Simulation summary

Crystal & Space group & Case & Method & Remark & Result \\
\hline
the aqueous cleavage of the Si-Ge bond of SiH2F-GeH3 (a cluster model of SiGe) by OH⁻ & - & 3 further explicit waters, etchant at 1 mol/L, associative path & ωB97M-V/SMD//B3LYP-D4 & this method missed its lab check; no saddle was found, so a constrained structure stands in for it & ΔE$_{el}$(separated reactants → TS1, Si–O formation + H transfer) -23.7 kJ/mol \\
gaseous MoSCl & - & name: chlorosulfidomolybdenum & ωB97M-V//ωB97X-D3(BJ) & - & Mo 4d contribution to the orbital from which the electron is removed in vertical ionisation 39 %; Mo 5s contribution to the orbital from which the electron is removed in vertical ionisation 32 %; S 3p contribution to the orbital from which the electron is removed in vertical ionisation 21 %; proportion of the orbital losing an electron on vertical ionization that is not described by the free atoms' occupied shells 5 %; RMS radius of the orbital vacated by vertical ionization 1.7 Å \\
wurtzite GaN with Sb on 33.3% of the cation sites & - & stress-free, one quasi-random Ga32Sb16N48 cell, single domain & LDA & the same calculation in r2SCAN+rVV10 missed its lab check & 31 component of the piezoelectric strain tensor d -0.9 pm/V; 15 component of the piezoelectric strain tensor d -0.5 pm/V \\
free pair of neutral neon and gold atoms & - & lowest electronic state identified & scalar-relativistic r2SCAN & - & gap from the lowest to the next electron configuration found with the atoms 0.8 Å apart 0.61 eV; gap from the lowest to the next electron configuration found with the atoms 0.9 Å apart 0.48 eV; gap from the lowest to the next electron configuration found with the atoms 1 Å apart 0.45 eV; gap from the lowest to the next electron configuration found with the atoms 1.1 Å apart 0.12 eV \\
H-covered Si(111) with one adatom bound to each topmost Si & - & etch step (*Si)3Si(NH2) + HCl(g) → (*Si)2SiCl(NH2) + *SiH (HCl breaking the Si-Si back bond), computational cell spanning 1.15 nm² in the surface plane & r2SCAN+rVV10 & - & zero-point vibrational energy (ZPVE) correction to the barrier height from the adsorbed state -0.08 eV; vibrational zero-point correction to the saddle-point energy relative to the infinitely separated reactants -0.01 eV; zero-point energy term in the adsorption energy of the pre-reaction complex 0.07 eV; zero-point vibrational energy (ZPVE) contribution to the reaction energy from isolated reactants to product 0.08 eV \\
O$_2$ on the bare (0001) facet of hexagonal La$_2$O$_3$ & - & intact molecule, surface coverage 0.83 nm^-2 & r2SCAN+rVV10 & - & distortion energy of the surface on adsorption 0.00 eV; distortion energy of the adsorbate, E$_{dist}$,ads 0.00 eV; adsorbate-surface interaction energy E$_{int}$ at the adsorbed geometry -0.17 eV; nonlocal dispersion contribution to the adsorption energy -0.09 eV; zero-point vibrational energy difference upon adsorption 0.02 eV; highest harmonic wavenumber of the adsorbate 1612 cm^-1 \\
indium gallium zinc oxide & #10 & missing In atom next to Hf at the In position, Ga and Zn ordered in rows, charge -1, spin 1/2, on the In site with 6 O at a mean 2.19 Å and the In site with 6 O at a mean 2.19 Å, about C1 symmetry, nucleus: Hf with 6 O at 1.96 to 2.25 Å, part of the defect, 5.24 Å from the atom with the most spin & HSE06 & the isotropic part lacks core polarization & ¹⁷⁷Hf isotropic hyperfine parameter a$_{iso}$ -0.09 MHz; ¹⁷⁷Hf dipolar HFC A$_{dip}$ (A∥ = A$_{iso}$ + 2A_dip) 0.03 MHz \\
alpha-quartz SiO2 & P3221 & F on O's site next to Sn on Si's site, charge 0, spin 1/2, about C1 symmetry, nucleus: O with 1 Si at 1.59 Å and 1 Sn at 1.97 Å, 1.97 Å from the atom with the most spin & PBEsol on HSE06 geometries & - & isotropic part of the ¹⁷O hyperfine tensor -45.6 MHz; anisotropic ¹⁷O hyperfine coupling constant b (A∥ = a + 2b) -17.0 MHz; oxygen-17 quadrupole coupling constant (QCC) -4.70 MHz; spin density integrated over the atom's Voronoi cell 0.104 electrons \\